compound  symmetry  case  theory  remark  net magnetic moment [μB/atom]  experiment
FeNi$_{3}$  C2/m  +1% isotropic strain within the (001) plane  revPBE  -  1.19  unstrained FeNi3 (Cu3Au type, Pm-3m): saturation moment per atom = 1.2 μB (0 K, ordered state)
ZrCr2Nb2N5  Imm2  -  r2SCAN  not the ground state  0.55  -
Mn$_{3}$WBa$_{4}$O$_{12}$  Im$\bar{3}$m  -  r2SCAN  -  0.55  -
Co2PtNi2  R-3m  -  PBEsol  -  1.02  -
V$_{2}$NiRbO$_{7}$  P2/c  -  r2SCAN  -  0.09  -
Au$_{2}$Mn  I4/mmm  -1.5% isotropic strain within the (001) plane  AM05  -  1.32  unstrained Au2Mn (tetragonal, I4/mmm): saturation moment per atom = 1.13 μB (in a saturating field, field-induced ferromagnetic state, fields up to 300 kOe, pulsed-field magnetization)
CrNa$_{4}$KO$_{4}$  Pmn2$_{1}$  -  PBE+U  -  0.30  -
FeMn$_{3}$La$_{4}$Si$_{4}$  Pmm2  +3% (001) biaxial strain, out-of-plane dimension fixed  PBEsol  -  0.43  -